Calculated properties

orthorhombic CrWSi4 (space group Cmmm) by PBE (remark: without LO-TO splitting) => highest zone-center phonon 452 cm-1
rhombohedral AlScSb2 (space group R3m) by PBE (remark: without LO-TO splitting) => highest zone-center phonon 285 cm-1